DFT results

| Compound | Space group | System | Method | Displacement d_max of the most displaced host atom [Å] |
|---|---|---|---|---|
| Ba4SrTe5 | R-3m | neutral F interstitial, 30-atom cell | r2SCAN | 0.365 |
| cadmium gallate | #111 | point defect v_O^×, simulation box of 28 atoms | r2SCAN | 0.305 |